Task: estimate the r2SCAN+rVV10 result for a rearranged form of bare C54-TiSi2(001), after adsorbing 5.1 O per nm² (1.57 nm² cell) (remark: a rebuilt layer, which a real surface needn't reach; from a provisional projection).
Answer: mean O–Si bond ICOHP for added O coordinated by 1 Si and 1 Ti atoms -9.53 eV, average O–Si bond order (ICOBI) for added O coordinated to 1 Si and 1 Ti 0.83, average O–Ti ICOHP of added O atoms bonded to 1 Si and 1 Ti -5.01 eV and average ICOBI bond order of the O–Ti bonds of added O bonded to 1 Si and 1 Ti 0.80